compound & system & method & remark & net Ru GPC at 400 °C [atoms/nm²] \\
\hline
thermal ALD of Ru on Ru(0001) from RuCl4, then NH3, then H2 & doses: 10 Pa for 2 s then 100 Pa for 10 s then 100 Pa for 10 s, with 5 s purges & a mean-field microkinetic model on rev-vdW-DF2 (worse than guessing on published processes) & this model missed its lab check; by-products leave only because the model's crowding weakens their binding; unlimited, CVD-like growth from an endless supply of gas; the outcome rests on a by-product's vapour pressure, which is very unsure & 38 \\